Calculated properties

iridium monosilicide in Pnma, Ag in solid solution, rich limits set by the pure elements or spontaneous vacancies, ignoring other compounds by RPBE on r2SCAN geometries (remark: the same calculation in r2SCAN missed its lab check; this route is in doubt) -> equilibrium activation energy of diffusion by Ir vacancies, from its most stable site (Ir-rich) 4.52 eV, equilibrium activation energy of diffusion by Ir vacancies, from its most stable site (Si-rich) 3.19 eV